| compound | symmetry | method | sizes of the largest moments within atomic spheres (Ni) [μB] |
|---|---|---|---|
| hexagonal Ba$_{2}$NiPdSb$_{2}$ | P$\bar{6}$m2 | hybrid DFT (HSE06) | 0.44 |